First-principles data

r2SCAN run on Sr2Pd9Sb3(001) surface (#15) finished: surface energy per unit area = 0.99 J/m^2